beta′-molybdenum trioxide [P21/c, monoclinic], +2% biaxial strain in the (001) plane | PBEsol | elastic strain energy 2.451 meV per atom | half-trace of the in-plane stress tensor (compression negative) 1.454 GPa
ordered Hf0.5Ti0.5SnC2 [P3m1, trigonal], -1% biaxial strain in the (11-20) plane | PET-OMAD-S (machine-learned potential) | elastic strain energy 2.322 meV per atom | half-trace of the in-plane stress tensor (compression negative) -2.400 GPa
K2TlCl3 [Immm, orthorhombic], +1% biaxial strain in the (100) plane | LDA | elastic strain energy 0.752 meV per atom | half-trace of the in-plane stress tensor (compression negative) 0.407 GPa
NaBiHf2O6 [Imm2, orthorhombic], +2% uniaxial strain along [001] | MACE-MPA-0 (machine-learned potential) | elastic strain energy 2.660 meV per atom | σ (uniaxial, tension positive) 3.136 GPa
tellurobismuthite (bismuth telluride), -1.2% uniaxial strain along [1-100] | r²SCAN+D4 | elastic strain energy 0.838 meV per atom | σ (uniaxial, tension positive) -0.617 GPa
V2MoO8 [Cmm2, orthorhombic], +1% biaxial strain in the (001) plane | LDA | elastic strain energy 3.074 meV per atom | half-trace of the in-plane stress tensor (compression negative) 4.130 GPa
monoclinic aluminum niobate [C2/m, monoclinic], +1% biaxial strain in the (001) plane | PBEsol | elastic strain energy 2.763 meV per atom | half-trace of the in-plane stress tensor (compression negative) 3.702 GPa
Cs5F4Cl [C2/m, monoclinic], +1.12% shear strain between [100] and [010] | r²SCAN | elastic strain energy 0.171 meV per atom | tangential stress 0.163 GPa
Ga2AlPSb2 [P3m1, trigonal], -1.5% uniaxial strain along [1-100] | PET-OMat-S (machine-learned potential) | elastic strain energy 1.461 meV per atom | σ (uniaxial, tension positive) -1.165 GPa
TiGeO4 [Cmmm, orthorhombic], -0.75% uniaxial strain along [001] | r²SCAN | elastic strain energy 0.817 meV per atom | σ (uniaxial, tension positive) -3.310 GPa
Zn3S2Se [R3m], +3% biaxial strain in the (0001) plane | optPBE-vdW | elastic strain energy 14.40 meV per atom | half-trace of the in-plane stress tensor (compression negative) 3.513 GPa
rock-salt calcium oxide, -1% biaxial strain in the (110) plane | PET-OMat-S+D3(BJ) (machine-learned potential) | elastic strain energy 2.054 meV per atom | half-trace of the in-plane stress tensor (compression negative) -2.415 GPa
ordered Sn0.125Ge0.125Si0.75 [Pmm2, orthorhombic], +1.5% shear strain between [010] and [001] | r²SCAN | elastic strain energy 1.075 meV per atom | tangential stress 1.041 GPa
Al2SiS [I-42d], -1% uniaxial strain along [100] | r²SCAN | elastic strain energy 0.437 meV per atom | σ (uniaxial, tension positive) -0.625 GPa
zirconium molybdate [C2/m, monoclinic], +1.12% shear strain between [100] and [010] | PET-OMat-S+D3(BJ) (machine-learned potential) | elastic strain energy 0.263 meV per atom | tangential stress 0.496 GPa
Ga2NAs [P-4m2, tetragonal], +3% shear strain between [110] and [001] | PET-OMat-S (machine-learned potential) | elastic strain energy 3.094 meV per atom | tangential stress 1.911 GPa
Tl2PdHgCl6 [C2/m, monoclinic], +4.5% shear strain between [001] and [010] | PBEsol | elastic strain energy 1.312 meV per atom | tangential stress 0.335 GPa
Zr2TiPt3GeSi2 [Imm2], +2.25% shear strain between [010] and [001] | r²SCAN | elastic strain energy 2.422 meV per atom | tangential stress 1.866 GPa
Ti2Ag [I4/mmm, tetragonal], -0.5% uniaxial strain along [001] | EAM (force field) | elastic strain energy 0.069 meV per atom | σ (uniaxial, tension positive) -0.241 GPa
Ga2AsSb [Cm], -3% uniaxial strain along [100] | PBEsol | elastic strain energy 7.596 meV per atom | σ (uniaxial, tension positive) -3.222 GPa
NaZn2GaO4 [I-42m, tetragonal], +1% biaxial strain in the (110) plane | r²SCAN | elastic strain energy 1.182 meV per atom | half-trace of the in-plane stress tensor (compression negative) 1.566 GPa
cadmium diarsenide [I4122, tetragonal], -1.6% uniaxial strain along [110] | PET-OMat-S (machine-learned potential) | elastic strain energy 0.976 meV per atom | σ (uniaxial, tension positive) -0.735 GPa
AgNi2AlO4 [I-42m], +2.4% biaxial strain in the (110) plane | r²SCAN (remark: doubtful) | elastic strain energy -48.59 meV per atom
Ag2HgGeSe2Te2 [Fmm2], +3% uniaxial strain along [100], other dimensions held | PBEsol | elastic strain energy 5.033 meV per atom | σ (uniaxial, tension positive) 1.840 GPa
ordered MgS0.2Se0.8 [I4/mmm, tetragonal], -1.5% biaxial strain in the (001) plane | BEEF-vdW | elastic strain energy 4.022 meV per atom | half-trace of the in-plane stress tensor (compression negative) -2.158 GPa
ordered Mg0.5Hg0.5Se [I-42d, tetragonal], -1% uniaxial strain along [001] | r²SCAN | elastic strain energy 0.214 meV per atom | σ (uniaxial, tension positive) -0.245 GPa
spinel magnesium orthogermanate, -3% uniaxial strain along [001] | PBEsol | elastic strain energy 6.084 meV per atom | σ (uniaxial, tension positive) -6.258 GPa
NiCu2In4 [R-3m, rhombohedral], +2% biaxial strain in the (0001) plane | r²SCAN (remark: doubtful) | elastic strain energy 4.308 meV per atom
brownmillerite Sr2In2O5 [Ima2, orthorhombic], -1% uniaxial strain along [001] | PET-OMAD-S (machine-learned potential) | elastic strain energy 0.598 meV per atom | σ (uniaxial, tension positive) -1.237 GPa
ThOsH6 [R-3m, rhombohedral], +3% biaxial strain in the (10-10) plane, other dimensions held | MS-B86bl | elastic strain energy 10.39 meV per atom | half-trace of the in-plane stress tensor (compression negative) 6.465 GPa
MgZnSeTe [R3m], -0.8% biaxial strain in the (0001) plane | r²SCAN | elastic strain energy 1.216 meV per atom | half-trace of the in-plane stress tensor (compression negative) -0.842 GPa
orthorhombic tridymite (silica) [C2221, orthorhombic], -0.8% uniaxial strain along [100] | PET-OMAD-S+D3(BJ) (machine-learned potential) | elastic strain energy 0.154 meV per atom | σ (uniaxial, tension positive) -0.408 GPa